First-principles data

Task: estimate the PBE0-D3(BJ) result for the gas-phase reaction CH3NHCN → CH2NCN + H2 (remark: not checked against measurements).
Answer: reaction enthalpy at 298 K 139.9 kJ/mol and reaction entropy at 298 K and 1 bar 107 J/(mol K)

Task: estimate the r2SCAN-D4//PBE0-D3(BJ) result for the gas-phase reaction Ge(dmamp)2 + HF → GeF(dmamp) + Hdmamp (dmamp: 1-dimethylamino-2-methyl-2-propoxo) (remark: not checked against measurements).
Answer: reaction enthalpy at 298 K -36.2 kJ/mol

Task: estimate the ωB97M(2)//PBE0-D3(BJ) result for the gas-phase reaction BMe2(vinyl) → BHMe2 + C2H2 (remark: not checked against measurements).
Answer: reaction enthalpy at 298 K 195.1 kJ/mol

Q: What does r2SCAN-D4//PBE0-D3(BJ) give for the gas-phase reaction Ti(NMe2)3(OEt) → TiH(NMe2)3 + MeCHO (remark: not checked against measurements)?
A: The reaction enthalpy at 298 K is 230.7 kJ/mol.

Task: estimate the ωB97M-V//ωB97X-D3(BJ) result for the gas-phase formation of Mo(SiH3)Cl4 and SiH3Cl from MoCl5 and Si2H6 by silylation (remark: not checked against measurements).
Answer: reaction enthalpy at 298 K -73.5 kJ/mol, Gibbs energy of reaction at 100 °C and 1 bar -76.8 kJ/mol, Gibbs energy of reaction at 200 °C and 1 bar -77.2 kJ/mol, Gibbs energy of reaction at 300 °C and 1 bar -77.5 kJ/mol and Gibbs energy of reaction at 400 °C and 1 bar -77.6 kJ/mol

Q: What does r2SCAN-D4//ωB97X-D3(BJ) give for the gas-phase ligand-exchange reaction WCl6 + SiH3N(CH3)2 → W(N(CH3)2)Cl5 + SiH3Cl (remark: not checked against measurements)?
A: The reaction enthalpy at 298 K is -73.8 kJ/mol.

Task: estimate the PBE0-D3(BJ) result for the gas-phase reaction Sn(OMe)4 + H2O → Sn(OH)(OMe)3 + MeOH (remark: not checked against measurements).
Answer: reaction enthalpy at 298 K -2.3 kJ/mol and reaction entropy at 298 K and 1 bar 27 J/(mol K)

Q: What does CCSD(T)//PBE0-D3(BJ) give for the gas-phase reaction Al(C2H5)2I → Al(C2H5)I + C2H5 (remark: not checked against measurements)?
A: The reaction enthalpy at 298 K is 317.6 kJ/mol.

Q: What does r2SCAN-D4//PBE0-D3(BJ) give for the gas-phase reaction MgCp2 + H2O → MgCp(OH) + CpH (remark: not checked against measurements)?
A: The reaction enthalpy at 298 K is 43.6 kJ/mol.

Task: estimate the r2SCAN-D4//ωB97X-D3(BJ) result for the gas-phase addition WO2Cl2 + NH3 → WO(NH2)(OH)Cl2 (remark: not checked against measurements).
Answer: reaction enthalpy at 298 K -11.1 kJ/mol

Q: What does PW6B95-D3(BJ)//ωB97X-D3(BJ) give for the gas-phase silylation SiH3N(CH3)2 + SiH2Cl2 → CH3N(CH3)SiH2SiHCl2 + H2 (remark: not checked against measurements)?
A: The reaction enthalpy at 298 K is 5.3 kJ/mol.

Q: What does r2SCAN-D4//PBE0-D3(BJ) give for the gas-phase reaction Ti(nPr)(NMe2)3 → TiH(NMe2)3 + propene (remark: not checked against measurements)?
A: The reaction enthalpy at 298 K is 113.8 kJ/mol.

Q: What does r2SCAN-D4//PBE0-D3(BJ) give for the gas-phase reaction MoF6 + SiH4 → MoHF5 + SiH3F (remark: not checked against measurements)?
A: The reaction enthalpy at 298 K is 20.9 kJ/mol.

Q: What does CCSD(T)//ωB97X-D3(BJ) give for the gas-phase protolysis SiF4 + CH3OH → SiF3OCH3 + HF?
A: The reaction enthalpy at 298 K is 27.5 kJ/mol.

Task: estimate the PW6B95-D3(BJ)//ωB97X-D3(BJ) result for the gas-phase reaction Hf(N(CH3)2)3Cp + SiH3OH → Hf(N(CH3)2)2(OSiH3)Cp + HN(CH3)2 (second reactant: a molecular model of a lone silanol, in its smallest model; surface modeled: silica) (remark: not checked against measurements).
Answer: reaction enthalpy at 298 K -95.9 kJ/mol

Q: What does ωB97M-V//ωB97X-D3(BJ) give for the gas-phase abstraction Ir(acac)(cod) + OH → Ir(cyclo[CH2CH2CHCHCH2CHCHCH])(acac) + H2O (acac: acetylacetonate, cod: 1,5-cyclooctadiene) (remark: this method missed its lab check on transition metals' reaction enthalpies)?
A: The reaction enthalpy at 298 K is -107.9 kJ/mol, the Gibbs energy of reaction at 100 °C and 1 bar is -115.7 kJ/mol, the Gibbs energy of reaction at 200 °C and 1 bar is -118.0 kJ/mol, the Gibbs energy of reaction at 300 °C and 1 bar is -120.3 kJ/mol and the Gibbs energy of reaction at 400 °C and 1 bar is -122.6 kJ/mol.

Task: estimate the ωB97M-V//ωB97X-D3(BJ) result for the gas-phase protolysis Ir(EtCp)(chd) + N2H4 → Ir(NH2NH)(chd) + EtCpH (EtCpH: 1-ethylcyclopentadiene, chd: 1,3-cyclohexadiene) (remark: this method missed its lab check on transition metals' reaction enthalpies).
Answer: reaction enthalpy at 298 K 163.4 kJ/mol, Gibbs energy of reaction at 100 °C and 1 bar 152.9 kJ/mol, Gibbs energy of reaction at 200 °C and 1 bar 149.7 kJ/mol, Gibbs energy of reaction at 300 °C and 1 bar 146.4 kJ/mol and Gibbs energy of reaction at 400 °C and 1 bar 143.1 kJ/mol

Task: estimate the PW6B95-D3(BJ)//ωB97X-D3(BJ) result for the gas-phase reaction of Ni(PF3)3 with SiH2Cl2 giving the oxidative-addition product NiH(SiHCl2)(PF3)3 (remark: the same calculation in ωB97M-V missed its lab check on transition metals' reaction enthalpies; the bond is only partly broken in the product).
Answer: reaction enthalpy at 298 K -57.7 kJ/mol

Task: estimate the PW6B95-D3(BJ)//ωB97X-D3(BJ) result for the exchange reaction TaF5(g) + Al(N(CH3)2)3(g) → Ta(N(CH3)2)F4(g) + Al(N(CH3)2)2F(g) (remark: not checked against measurements).
Answer: reaction enthalpy at 298 K -57.3 kJ/mol

Task: estimate the ωB97M-V//ωB97X-D3(BJ) result for the homogeneous gas-phase protolytic reaction between Co(CH2CHCH2)(CO)3 and HCl producing CoCl(CO)3 and CH3CHCH2 (remark: this method missed its lab check on transition metals' reaction enthalpies).
Answer: reaction enthalpy at 298 K -82.9 kJ/mol, Gibbs energy of reaction at 100 °C and 1 bar -109.9 kJ/mol, Gibbs energy of reaction at 200 °C and 1 bar -116.7 kJ/mol, Gibbs energy of reaction at 300 °C and 1 bar -123.3 kJ/mol and Gibbs energy of reaction at 400 °C and 1 bar -129.8 kJ/mol

Q: What does r2SCAN-D4//ωB97X-D3(BJ) give for the gas-phase abstraction WH2Cp2 + Cl → WHCp2 + HCl (remark: the same calculation in ωB97M-V missed its lab check on transition metals' reaction enthalpies; strong spin-orbit coupling is left out)?
A: The reaction enthalpy at 298 K is -127.1 kJ/mol.

Task: estimate the r2SCAN+rVV10//PBE0-D3(BJ) result for the gas-phase reaction RhCl(CO)2 → Rh(CO)2 + Cl (remark: not checked against measurements).
Answer: reaction enthalpy at 298 K 375.3 kJ/mol

Q: What does ωB97M-V//ωB97X-D3(BJ) give for the gas-phase protolysis HfCl4 + HI → HfCl3I + HCl (remark: this method missed its lab check on transition metals' reaction enthalpies)?
A: The reaction enthalpy at 298 K is 18.6 kJ/mol, the Gibbs energy of reaction at 100 °C and 1 bar is 16.1 kJ/mol, the Gibbs energy of reaction at 200 °C and 1 bar is 15.7 kJ/mol, the Gibbs energy of reaction at 300 °C and 1 bar is 15.4 kJ/mol and the Gibbs energy of reaction at 400 °C and 1 bar is 15.1 kJ/mol.

Q: What does CCSD(T)//PBE0-D3(BJ) give for the gas-phase reaction Co(MeCp)2 + H2O → Co(MeCp)(OH) + MeCpH (remark: not checked against measurements; a ground state's spin is unsure; a large T1 diagnostic)?
A: The reaction enthalpy at 298 K is 162.7 kJ/mol.

Task: estimate the ωB97M(2)//PBE0-D3(BJ) result for the gas-phase reaction Al(N(CH3)2)2F → Al(N(CH3)2)F + N(CH3)2 (remark: not checked against measurements).
Answer: reaction enthalpy at 298 K 383.4 kJ/mol

Task: estimate the RPBE//PBE0-D3(BJ) result for the gas-phase reaction BHF2 → BF + HF (remark: not checked against measurements).
Answer: reaction enthalpy at 298 K 345.1 kJ/mol

Task: estimate the PBE0-D3(BJ)//ωB97X-D3(BJ) result for the gas-phase ligand exchange Ir(acac)(cod) + SiH2Cl2 → Ir(cod)Cl + SiH2ClOC(CH3)(CHC(CH3)(O)) (acac: acetylacetonate, cod: 1,5-cyclooctadiene) (remark: not checked against measurements).
Answer: reaction enthalpy at 298 K 78.2 kJ/mol

Task: estimate the PW6B95-D3(BJ)//ωB97X-D3(BJ) result for the gas-phase reaction C6H5NH2 + SiH(NH2)3 → H2 + Si(NH2)3(NHC6H5) (second reactant: a molecular model of a hydride on nitride; surface modeled: silicon nitride) (remark: not checked against measurements).
Answer: reaction enthalpy at 298 K -65.7 kJ/mol

Q: What does ωB97M(2)//PBE0-D3(BJ) give for the gas-phase reaction Bi(NEtMe)3 → Bi(NHMe)(NEtMe)2 + C2H4 (remark: not checked against measurements)?
A: The reaction enthalpy at 298 K is 85.5 kJ/mol.

Task: estimate the ωB97M-V//PBE0-D3(BJ) result for the gas-phase reaction Ti(NMe2)3(OEt) → Ti(NMe2)3(OH) + C2H4 (remark: not checked against measurements).
Answer: reaction enthalpy at 298 K 64.6 kJ/mol, Gibbs energy of reaction at 298 K and 1 bar 15 kJ/mol, Gibbs energy of reaction at 500 K and 1 bar -21 kJ/mol and Gibbs energy of reaction at 700 K and 1 bar -59 kJ/mol

Task: estimate the CCSD(T)//ωB97X-D3(BJ) result for the gas-phase abstraction pathway from RhF6 + SiH3 to RhF5 + SiH3F (remark: the same calculation in ωB97M-V missed its lab check on transition metals' reaction enthalpies).
Answer: reaction enthalpy at 298 K -460.7 kJ/mol

Q: What does PBE0-D3(BJ)//ωB97X-D3(BJ) give for gas-phase abstraction from SiH3N(CH3)2 by atomic chlorine to form SiH3N(CH2)(CH3) and HCl?
A: The reaction enthalpy at 298 K is -54.0 kJ/mol.